Computed values

r2SCAN+rVV10 predicts that the reaction Si-Si + H2 → Si-H + H-Si of one molecule with one Si-Si bond in amorphous silicon nitride with excess silicon and 13 at.% incorporated H (SiN:H, simulated as Si52N56H16) (at one 2.37 Å bond picked as typical, with the attacked Si bonded to 2 N and 2 Si, and the leaving Si to 1 H, 2 N and 1 Si at angles of 100°, 114° and 119° to the bond, before the molecule comes) (remark: the glass is a bond-switching model) has a Bader charge on the attacked Si atom of 1.52 e and a partial charge (Bader) on the leaving Si of 2.06 e.
r2SCAN+rVV10 predicts that the reaction Si-H + NH3 → Si-NH2 + H2 of one molecule with one Si-H bond in a-Si:H (10% H, H12Si108 cell) (at one 1.5 Å bond picked as typical, with the attacked Si bonded to H at 1.50, Si at 2.35, Si at 2.36 and Si at 2.36 Å, and the leaving H to 1 Si, in the product) (remark: a learned potential made the glass) has a Bader charge on the attacked Si atom of 0.95 e and a Bader charge q of the N from the incoming molecule of -1.64 e.
r2SCAN+rVV10 gives the reaction Si-OH + HBr → Si-Br + H2O of one molecule with one Si-OH bond in a-SiO2 (1 OH per 6 Si, Si36O75H6 supercell) (at one 1.61 Å bond picked as typical, with the attacked Si bonded to 4 O, and the leaving O to 1 H and 1 Si at an angle of 125° to the bond, with the molecule beside it, before it reacts) (remark: the glass is a bond-switching model) a Bader charge on the attacked Si atom of 3.26 e, a partial charge (Bader) on the leaving O of -1.50 e, a Bader charge q of the Br from the incoming molecule of -0.24 e and a q_Bader(transferred H) of 0.23 e.